Computed values

compound; functional; volume [Å³/atom]
double perovskite Ba2YSbO6; r²SCAN; 15.0